Calculated properties

a-Ga2O3, O atom (bonded to 3 Ga at 1.82 to 2.00 Å), non-defective cell, melt-quench realization 5 by r2SCAN with semicore states (remark: such values missed their lab check; a learned potential made the glass) -> C_Q(¹⁷O) 5.99 MHz
amorphous GaZnO_x (Ga/Zn = 1/1), O atom (bonded to 1 Ga and 3 Zn at 1.84 to 2.26 Å), non-defective cell, melt-quench realization 8 by r2SCAN with semicore states (remark: such values missed their lab check; a learned potential made the glass) -> C_Q(¹⁷O) 3.16 MHz
amorphous In-Ga oxide (In:Ga = 2:1), O atom (bonded to 4 In; 2.83 Å from the defect) at interstitial H (charge +1; as a hydroxyl; nearest metals In at 2.5 Å, In at 2.7 Å, Ga at 2.7 Å, In at 2.7 Å and In at 2.9 Å) by HSE06 on r2SCAN geometries (remark: such values missed their lab check; a learned potential made the glass) -> C_Q(¹⁷O) 4.39 MHz
amorphous GaZnO_x (Ga/Zn = 1/5), O atom (bonded to 4 Zn; 3.25 Å from the defect) at an O vacancy holding one H (charge -1; as H on metal; the missing O was bonded to 4 Zn; nearest metals Zn at 1.9 Å, Zn at 2.0 Å, Zn at 2.1 Å, Zn at 2.2 Å and Zn at 3.4 Å) by r2SCAN (remark: such values missed their lab check; a learned potential made the glass; it may ionize in a larger cell; metals trap two of the electrons, and in HSE06 such forms are almost never as stable as charge +1) -> C_Q(¹⁷O) -1.10 MHz, electric-field-gradient (EFG) asymmetry η 0.63